DFT results

We ran PBE0-D3(BJ) on the gas-phase reaction TaCl4(NEtMe) → TaCl4(NHMe) + C2H4 (remark: not checked against measurements) and found that its enthalpy of activation, ΔH‡, at T = 298 K for one step is 266.4 kJ/mol and its entropy change from reactants to transition state at 298 K and 1 bar, one step is 11 J/(mol K). When the gas-phase reaction HfCp2Cl2 + cyclo[NHSiH2NHSiH2] → Hf(cyclo[NSiH2NHSiH2])CpCl2 + CpH (second reactant: a molecular model of a silazane ring of two Si; surface modeled: silicon nitride) is calculated with PBE0-D3(BJ)//ωB97X-D3(BJ) (remark: not checked against measurements; a structure keeps a stray imaginary mode), the Δ‡H at 298 K (singlet PES, referenced to separated reactants) is 103.9 kJ/mol. When the formation of W(OH)Cl5 from WOCl4 and HCl via gas-phase addition is calculated with CCSD(T)//ωB97X-D3(BJ) (remark: not checked against measurements; its basis overbinds saddles with such heavy atoms, so the barrier is probably too low), the Δ‡H at 298 K (singlet PES, referenced to separated reactants) is 95.7 kJ/mol. We ran PW6B95-D3(BJ)//ωB97X-D3(BJ) on the gas-phase abstraction Ru(dmpd)2 + H → Ru(CH3C(CH2)CHC(CH2)CH2)(dmpd) + H2 (dmpd: 2,4-dimethylpentadienyl) (remark: the same calculation in ωB97M-V missed its lab check on activation energies) and found that its doublet TS enthalpy relative to isolated reactants (T = 298 K) is 23.0 kJ/mol. We ran ωB97M-V//ωB97X-D3(BJ) on the gas-phase reaction Rh(CH2CHCH2)(CO)2 + HCOOH → Rh(HCOO)(CO)2 + CH3CHCH2 (remark: this method missed its lab check on activation energies; part of the path wasn't followed, so the barrier may be higher) and found that its Δ‡H at 298 K (singlet PES, referenced to separated reactants) is 68.5 kJ/mol. When the gas-phase reaction HfCp(NMe2)3 → HfCpH(NMe2)2 + MeN=CH2 is calculated with ωB97M-V//PBE0-D3(BJ) (remark: not checked against measurements), the enthalpy of activation, ΔH‡, at T = 298 K for one step is 184.9 kJ/mol, the Gibbs free energy of activation at 298 K and 1 bar (one step) is 192 kJ/mol, the Gibbs free energy of activation at 500 K and 1 bar (one step) is 195 kJ/mol and the Gibbs free energy of activation at 700 K and 1 bar (one step) is 198 kJ/mol. When the homogeneous gas reaction NbBr5 + H → NbBr4 + HBr (abstraction by H) is calculated with ωB97M-V//ωB97X-D3(BJ) (remark: this method missed its lab check on activation energies), the doublet TS enthalpy relative to isolated reactants (T = 298 K) is 7.2 kJ/mol. When the gas-phase reaction Hf(MeCp)2Me(OMe) + H2O → Hf(MeCp)2Me(OH) + MeOH is calculated with r²SCAN-D4//PBE0-D3(BJ) (remark: not checked against measurements; the barrier from the reactants' complex may be much higher), the one-step barrier height in enthalpy at 298 K with respect to the free reactants is 15.4 kJ/mol. When the gas-phase formation of SiH3Cl and BH2Cl from SiH2Cl2 and BH3 via ligand exchange is calculated with r²SCAN-D4//ωB97X-D3(BJ) (remark: not checked against measurements), the Δ‡H at 298 K (singlet PES, referenced to separated reactants) is 25.8 kJ/mol. When the gas-phase reaction GeMe3(nPr) → GeHMe3 + propene is calculated with r²SCAN-D4//PBE0-D3(BJ) (remark: not checked against measurements), the enthalpy of activation, ΔH‡, at T = 298 K for one step is 353.4 kJ/mol. When the gas-phase oxidative-addition pathway from Pt(PF3)3 + Si2H6 to Pt(SiH3)2(PF3)3 is calculated with r²SCAN-D4//ωB97X-D3(BJ) (remark: the same calculation in ωB97M-V missed its lab check on activation energies), the Δ‡H at 298 K (singlet PES, referenced to separated reactants) is 11.8 kJ/mol. When the gas-phase reaction In(NEt2)3 → InH(NEt2)2 + EtN=CHMe is calculated with PBE0-D3(BJ) (remark: not checked against measurements), the enthalpy of activation, ΔH‡, at T = 298 K for one step is 140.2 kJ/mol and the entropy change from reactants to transition state at 298 K and 1 bar, one step is -11 J/(mol K).